Calculated properties

ThRu₂SiC (Cmcm); DFT (PBEsol); density: 10.18 g/cm³; states at Fermi level: 0.39 per eV per atom
BaSb₂Te (P4/mmm); DFT (PBEsol); density: 7.05 g/cm³; states at Fermi level: 0.64 per eV per atom
In₂SiS₄ (P2); r²SCAN+rVV10; density: 3.56 g/cm³; cohesive energy: 3.84 eV/atom
ZnAl₂P₄ (Pna2₁); r2SCAN meta-GGA; density: 2.84 g/cm³; cohesive energy: 3.67 eV/atom
Li₃SbO₃ (R3m); r2SCAN meta-GGA; density: 3.93 g/cm³; energy above competing phases: 182 meV/atom; cohesive energy: 4.00 eV/atom
Mg₂AgAl (I4/mmm); r2SCAN meta-GGA; density: 4.11 g/cm³; cohesive energy: 2.52 eV/atom; states at Fermi level: 0.294 per eV per atom
LiBaP (P6₃/mmc); r²SCAN+rVV10; density: 3.82 g/cm³; energy above competing phases: -41 meV/atom; cohesive energy: 3.58 eV/atom
BaCN₂ (Pnnm); r2SCAN meta-GGA; density: 3.80 g/cm³; energy above competing phases: -436 meV/atom; cohesive energy: 5.75 eV/atom; vs experimental value: BaCN2 (orthorhombic, Pn21a or Pnma): density = 3.11 g/cm³ (single crystal, X-ray density, X-ray diffraction)
TlScMo2O8 (P-3m1); r²SCAN+rVV10; density: 4.46 g/cm³; cohesive energy: 5.84 eV/atom
Ca₄IrN₃ (P2₁/m); r2SCAN meta-GGA; density: 4.53 g/cm³; energy above competing phases: 13 meV/atom; cohesive energy: 4.59 eV/atom; states at Fermi level: 0.10 per eV per atom
Y₂Se₃Br (C2/m); rev-vdW-DF2; density: 4.84 g/cm³; energy above competing phases: 33 meV/atom
RhPSe (P2₁3); r2SCAN meta-GGA; density: 7.15 g/cm³; energy above competing phases: 20 meV/atom; cohesive energy: 4.52 eV/atom; vs experimental value: density = 7.26 g/cm³ (pyrite type, 298 K, ordered, X-ray density)
LiTlC₄O₄ (I-4); r2SCAN meta-GGA; density: 3.77 g/cm³; energy above competing phases: 333 meV/atom; cohesive energy: 5.39 eV/atom
SrCaPb (Pnma); r2SCAN meta-GGA; density: 5.19 g/cm³; energy above competing phases: -33 meV/atom; cohesive energy: 2.99 eV/atom
CuInSn2P4 (I-4); r2SCAN meta-GGA; density: 4.79 g/cm³; energy above competing phases: -7 meV/atom; cohesive energy: 3.48 eV/atom
ScOF (I41md); r2SCAN meta-GGA; density: 3.19 g/cm³; cohesive energy: 6.51 eV/atom
BaZnP₂ (P2₁/m); r²SCAN+rVV10; density: 4.81 g/cm³; energy above competing phases: 86 meV/atom; cohesive energy: 3.58 eV/atom; states at Fermi level: 0.07 per eV per atom
Li2YAu4 (I4/mmm); DFT (PBE); density: 11.33 g/cm³; energy above competing phases: 15 meV/atom; cohesive energy: 3.47 eV/atom; states at Fermi level: 0.46 per eV per atom
NiS (P4/nmm); r²SCAN+rVV10; density: 4.66 g/cm³; energy above competing phases: 170 meV/atom; cohesive energy: 4.33 eV/atom; states at Fermi level: 0.99 per eV per atom; vs experimental value: NiS (millerite, R3m): cohesive energy = 4.12 eV per atom; NiS (phase not stated): density = 5.3 g/cm³
KMgBi (P4/nmm); r²SCAN+rVV10; density: 4.57 g/cm³; energy above competing phases: -153 meV/atom; cohesive energy: 2.38 eV/atom
LiReO₄ (I4₁/a); r2SCAN meta-GGA; density: 5.53 g/cm³; energy above competing phases: 69 meV/atom; cohesive energy: 5.34 eV/atom; vs experimental value: LiReO4 (P-1): density = 4.81 g/cm³
Sc₆OsBi₂ (P-62m); r2SCAN meta-GGA; density: 6.95 g/cm³; energy above competing phases: -23 meV/atom; cohesive energy: 4.70 eV/atom; states at Fermi level: 0.81 per eV per atom
BN (Amm2); r²SCAN+D4; density: 2.60 g/cm³; energy above competing phases: 155 meV/atom; vs experimental value: BN (amorphous): density = 2.28 g/cm³ (296 K)
CsN₃S₃ (R3m); r2SCAN meta-GGA; density: 2.52 g/cm³; energy above competing phases: 523 meV/atom; cohesive energy: 3.28 eV/atom